Calculated properties

RaSrCdSb$_{2}$ in Cmc2$_{1}$, #36; LAK; electron band mass: 0.29 m0
ScSeCl in Pmmn, #59, freestanding sheet, 2-layer-thick film; LDA (remark: doubtful); electron band mass: 1.75 m0
CsRbTe$_{3}$ in Cmc2$_{1}$, #36; MS2; electron band mass: 0.40 m0
ordered InSbSe$_{0.25}$S$_{0.75}$ in Cm, #8; r²SCAN+D3(BJ); electron band mass: 0.39 m0
SnGeS2Se2 in P21/m, sheet, 1 layer; rev-vdW-DF2 (remark: doubtful); electron band mass: 0.35 m0
ScNbO4 in C2/c; TASK; electron band mass: 1.47 m0
BaCaZnAs2 in Cmc21; r2SCAN; electron band mass: 0.31 m0
ordered Ba$_{0.5}$Sr$_{0.5}$ZnO$_{2}$ in Amm2, #38; PBEsol; electron band mass: 0.32 m0